Ir9FeTi2 [No. 123]; r2SCAN; C11 465 GPa; C12 238 GPa; C13 241 GPa; C33 469 GPa; C44 236 GPa; C66 243 GPa
Hf3Te [I-4]; r2SCAN; DOS at the Fermi level 0.58 per eV per atom
Zr9Ni11 [I4/m]; r2SCAN; ε″ (interband, 3 eV) 17; ε″ (interband, 5 eV) 9.8
Co3Ni3Se8 [No. 166]; r2SCAN; DOS at the Fermi level 0.48 per eV per atom